First-principles data

bare Cu(111), reaction HBpin → B(pin)* + H* (HBpin = pinacolborane), 0.88 nm² cell, gas at 10 Pa; transition-state theory on optB88-vdW//r2SCAN+rVV10 (remark: r2SCAN+rVV10 missed its lab check on sticking probabilities); Arrhenius activation energy at 250 °C, relative to the adsorbed state: 0.54 eV; log10[k(250 °C)/s⁻¹] for the adsorbed precursor state reacting: 7.9; base-10 logarithm of the reverse rate coefficient in s⁻¹ at 250 °C: 9.2; log10 of the reaction probability per surface collision at 250 °C: -3.6
additional lithium atom in the amorphous Sc₂O₃ matrix, charge state +1, averaged over cells; r2SCAN+rVV10 on r2SCAN geometries (remark: not checked against measurements; a learned potential made the glass); energy barrier to migrate 10 Å from the most stable site: 1.31 eV
single Al atom adsorbed on the H-passivated Si(100)-2×1 surface with one H per dimer atom; transition-state theory on rev-vdW-DF2 with r2SCAN+rVV10's prefactor (remark: the same calculation in r2SCAN+rVV10 missed its lab check on barriers); single-path hopping rate in the most favorable direction at 25 °C: 8.4e+10 s⁻¹
bare a-InGaZnO₄ surface, surface Zn atom (bonded to 3 O, and to Cl of the adsorbate; 1.7 Å below the adsorbate-free surface's top heavy atom) beside intact adsorbed MoO2Cl2, θ = 0.86 nm⁻²; r2SCAN ΔSCF on r2SCAN+rVV10 geometries (remark: its lab check passed, but had no case like this; one small patch, and a learned potential made the glass; partly dissociated, with a bond stretched by over 18%; its calibration, in a metal, may not carry over; at best metastable, as a reacted form is lower); zinc 2p3/2 ionisation energy referred to the adsorbate-free surface's vacuum level after calibration against a single measured line: 1027.79 eV
amorphous SiO₂ with 4.1 OH groups/nm², Ti atom (bonded to 4 I, and to 2 O of the surface) of intact adsorbed TiI4, θ = 0.69 nm⁻²; HSE06 ΔSCF on r2SCAN+rVV10 geometries (remark: not checked against measurements; one small patch, and a learned potential made the glass; the surface is metastable, as it has a lower form; less sure for a transition metal in a compound); core-level Ti 2p3/2 binding-energy shift (relative to Ti bonded to 4 I in gaseous titanium tetraiodide): -0.61 eV
gaseous MoMeF5⁺, doublet, rearranged, cation of: pentafluoro(methyl)molybdenum; ωB97X-D3(BJ); internuclear separation R(Mo–C): 3.378 Å; shortest Mo–F interatomic distance: 1.772 Å
FeSi-type RuSi in P213, interstitial Ti, in the growth that favours it most, with chemical potentials relative to the elements of -1.73 eV for Ti; r2SCAN with HSE06 band edges + a hydrogenic model with r2SCAN's band mass (remark: an unsure finite-size correction; a lower state may be missing; not checked against measurements); defect formation energy of the +1 charge state for E_F at the valence band edge: 5.92 eV; defect formation energy of the 0 charge state for E_F at the valence band edge: 6.65 eV
HCl adsorbed on the (10-10) face of β-Si₃N₄ carrying 4.5 × 10¹⁴ cm⁻² NH₂ and 4.5 × 10¹⁴ cm⁻² NH, adsorbed without dissociation, 0.76/nm²; HSE06-D3//r2SCAN+rVV10 (remark: not checked against measurements; at best metastable, as a reacted form is lower in r2SCAN+rVV10); adsorption energy (negative if bound): -0.25 eV
Pd₅Ca in P6/mmm; r2SCAN + spin-orbit coupling (remark: not checked against measurements); ρ₀λ product along a (constant mean free path approximation): 12.6 ×10⁻¹⁶ Ω m²; product of bulk resistivity and electron mean free path for current along c, with constant mean free path: 6.82 ×10⁻¹⁶ Ω m²; orientation-averaged ρ₀λ figure of merit in the constant-mean-free-path approximation: 9.82 ×10⁻¹⁶ Ω m²
w-Al₀.₆₇Sc₀.₃₃N:La with La at 16.7% of cation sites, (0001) film, -2% epitaxial strain, one Al₂₄Sc₁₆La₈N₄₈ SQS supercell; PBEsol (remark: not checked against measurements); lattice parameter a: 3.351 Å; lattice parameter c: 5.267 Å
W in Im-3m, Cl migration by the interstitial mechanism; RPBE + harmonic transition-state theory on rescaled r2SCAN geometries and vibrations (remark: not checked against measurements; most of the impurity would be trapped at vacancies, so a measured diffusivity would be lower); log10 of the diffusion coefficient in m²/s at 100 °C: -9.4; log10 of the diffusion coefficient in m²/s at 400 °C: -8.4; log10 of the diffusion coefficient in m²/s at 800 °C: -7.9; activation energy for diffusion from the Arrhenius slope at 400 °C: 0.18 eV; log10 D_0 (D_0 in m²/s, T = 400 °C): -7.1
substitutional nitrogen (N_O) near the interface in an amorphous Al₂O₃-on-InGaZn₄O₇ stack, both layers amorphous, 6.4 Å into the a-InGaZn₄O₇ from interface 1; HSE06 (remark: one site in one model; shallow levels aren't counted; includes a wider rearrangement of the stack); preferred charge state for a Fermi level at the valence band top of amorphous InGaZn₄O₇: 3 e; q at E_F = E_CBM of amorphous InGaZn₄O₇: -1 e
Al5 cluster on Ru(0001), lowest-energy isomer identified, without surface reaction; RPBE (remark: the same calculation in r2SCAN+rVV10 missed its lab check); E_b/n relative to isolated adatoms (positive = attractive): 0.21 eV; formation energy per atom with respect to bulk metal: -0.78 eV; E_bind per atom, free-atom reference (positive = stable): 3.94 eV; energy to split into supported clusters of 3 and 2 atoms: 0.52 eV
the gas-phase reaction TaCl4(iPr-amd) → TaCl4 + iPr-amd, iPr-amd: N,N'-diisopropylacetamidinato; r2SCAN-D4//PBE0-D3(BJ) (remark: not checked against measurements); bond dissociation enthalpy (BDE) at 298 K: 370.9 kJ mol⁻¹
amorphous In-Zn oxide (In:Zn = 5:1), O atom (bonded to 3 In; 2.90 Å from the defect) at an O vacancy (charge +2; the missing O was bonded to 4 In; nearest metals In at 2.3 Å, In at 2.5 Å, In at 2.6 Å, In at 2.7 Å and Zn at 3.2 Å); LAK on r2SCAN geometries (remark: such values missed their lab check; a learned potential made the glass); nuclear quadrupole coupling constant C_Q of ¹⁷O: 6.08 MHz
the reaction 2 MoOCl4(g) + 7/2 SiH4(g) → MoSi2(s) + MoO2Cl2(g) + 3/2 SiCl4(g) + 7 H2(g); ωB97M(2) with measured sublimation enthalpies and rev-vdW-DF2's formation energy of the solid (remark: the same calculation in ωB97M-V missed its lab check); reaction enthalpy at 298 K: -7.10 eV